First-principles data

compound  symmetry  theory  result
orthorhombic aluminum niobate  Pbcn  r2SCAN meta-GGA  rms vibrational amplitude of aluminum along a single axis at T = 298 K 0.060 Å; rms vibrational amplitude of niobium along a single axis at T = 298 K 0.056 Å; rms vibrational amplitude of oxygen along a single axis at T = 298 K 0.065 Å
rhombohedral silver chromium diselenide  R3m  r2SCAN meta-GGA  rms vibrational amplitude of silver along a single axis at T = 298 K 0.296 Å; rms vibrational amplitude of chromium along a single axis at T = 298 K 0.090 Å; rms vibrational amplitude of selenium along a single axis at T = 298 K 0.096 Å